DFT results

crystal	symmetry	system	functional	remark	result
triclinic Ag₃AuAl₄S₂Te₆	#1	-	DFT-HSE06	doubtful: it includes the strain energy of another functional's geometry	mixing enthalpy with respect to P1 Ag₂Al₂STe₃ and P1 Au₂Al₂STe₃ -0.002 meV atom⁻¹
SrRuAgP	P4/nmm	-	MACE-MPA-0 (machine-learned potential)	-	enthalpy of formation -0.65 eV per atom
orthorhombic WTiMo₂S₈	#44	neutral sulfur-on-molybdenum antisite, 24-atom cell, from the pure elements	DFT-r2SCAN	doubtful: it includes the strain energy of another functional's geometry	E_form 6.25 eV
tetragonal Ru₂Al₃	#139	substitutional lithium impurity at the ruthenium site, 1 in 18	DFT-r2SCAN	-	substitution energy E_sub 1.44 eV